Calculated properties

Calculations on the Rh(100) surface reaction cyclo[C(CHCO)CHCHCHCH](ad) → cyclo[C(CH)CHCHCHCH](ad) + CO(ad) with RPBE//rev-vdW-DF2 (remark: not checked against measurements) yield a ΔrE for separately adsorbed species of -0.74 eV.

With RPBE//rev-vdW-DF2, we obtain for the splitting of CH₃N(CH)CH₂* into CH₃NCH₂* and CH* on the Ni₂Al₃(101̄1) surface with aluminum as the outermost layer (remark: not checked against measurements) a ΔrE for separately adsorbed species of -1.53 eV.